YTlSe2 in P63/mmc (+1% biaxial strain in the (0001) plane) was studied in PBEsol, where its strain energy per atom equals 1.327 meV atom⁻¹ and its average in-plane stress (σ$_{xx}$ + σ$_{yy}$)/2 (tensile > 0) equals 0.757 GPa.
Nb$_4$MoSi in No. 65 was studied in PBEsol, where its formation energy per atom equals -0.19 eV per atom.
BeCuGaTe3 in Cm was studied in SevenNet-0+D3(BJ) (machine-learned potential), where its modulus of rigidity (Hill average) equals 13.20 GPa, its Hill Young's modulus E$_H$ equals 36.70 GPa, its Poisson's ratio (Hill) equals 0.390, its longitudinal sound velocity v$_l$ (polycrystalline) equals 3.556 km s⁻¹, its speed of sound (shear waves, polycrystal) equals 1.508 km s⁻¹ and its Debye temperature from elastic wave velocities equals 173.5 K.
Within PBEsol, Ta$_2$ZnC in No. 166 is found to have a Debye temperature from elastic wave velocities of 379.4 K.